According to HSE, MgS (space group P4) has a theoretical band gap of 3.00 eV.
According to G₀W₀@r²SCAN, Se8O15 (space group C2) has a theoretical smallest vertical QP gap minus fundamental QP gap (G₀W₀ without e–h interaction) of 0.00 eV.
At the r²SCAN level, Ag8 Ba3 Pt7 (space group P$\bar{6}$2m) shows a net spin moment of 0.00 μ_B/atom.
At the r²SCAN+rVV10 level, the (001) surface of In3SbSe3 (space group Pm) shows an E$_{surf}$ of 0.12 J m-2.
At the r²SCAN level, Si1 Tc3 (space group C2/m) shows a mean atomic volume of 13.4 Å³/atom.
According to GGA-PBEsol, Nb3GaAl8 (space group Immm) has a net spin moment of 0.00 μ_B/atom.
At the r²SCAN+rVV10 level, Ba5Sc2NbO9Br2 (space group P4mm) shows a B$_{0}$ of 76 GPa.
At the r²SCAN level, Au1 Pd3 S4 (space group P2/m) shows a ΔE$_{f}$ of -0.35 eV atom⁻¹.
According to r²SCAN+rVV10, F16 Te1 W3 (space group P1) (NSP calculation) has a crystallographic density D$_{x}$ of 5.15 g/cm^3 and a cohesive energy per atom of 4.74 eV atom⁻¹.
According to r²SCAN+rVV10, Ba2MgSe3 (space group Pnma) has a B$_{0}$ of 41 GPa.
According to GGA-PBEsol, a neutral vacant N site ($\mathrm{Va_{N}}$) in La1 Mo1 N3 (space group R3c) (N-rich) has a formation energy of 0.49 eV.
At the r²SCAN level, the (1 0 0) facet of Ag5 Cu2 I8 (space group P$\bar{4}$2m) shows a work function of 6.01 eV.
At the r²SCAN+rVV10 level, Bi2Te (space group P-3m1) shows a ΔE$_{f}$ of -0.15 eV atom⁻¹.
At the DD-r²SCANH with spin-orbit coupling level, BiAl(AsO3)(BO3) (space group P1) shows a minimum direct energy gap less the fundamental gap with the dielectric-dependent hybrid DD-r²SCANH of 0.10 eV.
At the GGA-PBEsol level, PtCuAl2 (space group Fm-3m) shows a mean atomic volume of 13.6 Å³/atom.
According to r²SCAN, SrLaCuSe3 (space group Pnma) has a ΔE$_{f}$ of -1.83 eV atom⁻¹.
According to r²SCAN+rVV10, Cl1 O27 S4 Tc1 Te7 (space group P1) (remark: the magnetic order is undecided) has a highest magnetic moment on any atom of 2.22 μ_B, a magnetisation μ$_{0M}$ of 0.08 T and a FM stabilisation energy against the most favourable competing order of 0.0 meV per magnetic atom.
At the r²SCAN level, ZnAl2ZrN4 (space group Pc) shows a crystallographic density D$_{x}$ of 4.65 g/cm^3, an energy above the convex hull of competing phases of 56 meV atom⁻¹ and a cohesive energy per atom of 5.51 eV atom⁻¹.
According to r²SCAN+rVV10, In25 Se24 (space group C2/m) has a net spin moment of 0.00 μ_B/atom.
According to r²SCAN, In2GaN3 (space group Cmc21) has a shear modulus of 72 GPa and a Young's modulus of 187 GPa.
According to r²SCAN+rVV10, Te7 Y6 Zr1 (space group R$\bar{3}$) has a B$_{0}$ of 67 GPa.
At the r²SCAN+rVV10 level, the (11-1) surface of La4LuON4 (space group C2/m) shows an E$_{surf}$ of 1.12 J m-2.
According to r²SCAN+rVV10, Ca1 N3 Th2 (space group P$\bar{3}$m1) has a net spin moment of 0.00 μ_B/atom.
According to r²SCAN+rVV10, Cs3Sr2F7 (space group I4/mmm) has a crystallographic density D$_{x}$ of 4.36 g/cm^3 and a cohesive energy per atom of 4.61 eV atom⁻¹.
According to r²SCAN, Cs1 Sb3 Th2 (space group P$\bar{3}$m1) has a B$_{0}$ of 38 GPa.
According to HSE, KLa12Sn2VO24 (space group R3) has a theoretical band gap including spin-orbit coupling of 1.81 eV.
According to r²SCAN, Ba2IrO4 (space group I4/mmm) has a shear modulus of 55 GPa and a Young's modulus of 143 GPa.
According to r²SCAN, Cu2 Pd5 Ru1 Sc8 (space group P4/nmm) has a theoretical band gap of 0.00 eV.
At the r²SCAN level, C6 Ga3 K1 O6 Ti12 (space group P$\bar{6}$2m) shows a crystallographic density D$_{x}$ of 4.42 g/cm^3, an energy above the convex hull of competing phases of 68 meV atom⁻¹, a cohesive energy per atom of 6.24 eV atom⁻¹ and a density of states at the Fermi level of 0.43 per eV per atom.
At the r²SCAN level, He1 P8 Y8 (space group F$\bar{4}$3m) (NSP calculation) shows a ΔE$_{f}$ of -1.65 eV atom⁻¹.
At the GGA-PBEsol level, VNi12Si3 (space group Im-3m) shows a crystallographic density D$_{x}$ of 8.33 g/cm^3, an energy above the convex hull of competing phases of 10 meV atom⁻¹ and a density of states at the Fermi level of 0.36 per eV per atom.
At the r²SCAN level, Sb8 Se8 Ta41 (space group P4/mmm) shows a shear modulus of 26 GPa and a Young's modulus of 70 GPa.